Q: What does PBE give for D022 VAl3 (space group I4/mmm)?
A: The unit-cell parameter a is 3.768 Å, the c lattice constant is 8.312 Å, the crystallographic density Dx is 3.712 g/cc, the mean nearest-neighbour distance is 2.664 Å and the min. internuclear distance is 2.664 Å.
When it is measured, a = 3.78, c = 8.322 Å (tetragonal).

Q: What does PET-MAD-S 1.6 (machine-learned potential) give for CdZnTe2 (space group #160)?
A: The heat of formation is -0.57 eV/atom.